DFT (r2SCAN) predicts that SrCaAgMg intermetallic in P-1 (2/2 superlattice) has a mean distance from Ca to its 7 nearest neighbours of 3.425 Å.

SevenNet-0 (machine-learned potential) gives ordered Ba0.5Sr0.5ZrAs2 in P-3m1 (2/2 superlattice) a volume of 26.4 Å³ per atom.

TPSS predicts that Ca2Rh2SiGeN2 in P4mm (1 + 1 superlattice) has a calculated band gap of 0.00 eV.

DFT (r2SCAN) gives silver indium sulfide (AgInS2) in R3m a density of 4.795 g/cm³, a mean distance to the nearest neighbour of 2.459 Å, a lattice constant a of 4.146 Å, a lattice constant c of 20.02 Å and a mean distance from S to its 4 nearest neighbours of 2.532 Å. Experiment gives AgInS2 (chalcopyrite, I-42d) a density of 4.97 g/cm³.

DFT-PBEsol gives Hg4SrBi2 intermetallic in R-3m a density of states within about 0.4 eV of the Fermi level of 0.342 states/eV per atom.

DFT-PBEsol predicts that lead sulfide (PbS2) in Pnnm has a median energy of the optical transitions of 3.274 eV.

DFT (LDA) predicts that Ag2ScAlO4 in P2/m (3 + 3 superlattice) (remark: doubtful: it includes the strain energy of another functional's geometry) has an energy of formation of -2.35 eV per atom.

DFT (r2SCAN) gives AsBiLu4Sb2 in R-3m (1/1 superlattice) a density of 9.416 g/cm³, a mean distance to the nearest neighbour of 2.974 Å, a lattice constant a of 4.229 Å, a lattice constant c of 41.91 Å, a mean distance from Bi to its 6 nearest neighbours of 3.073 Å and a mean distance from As to its 6 nearest neighbours of 2.896 Å.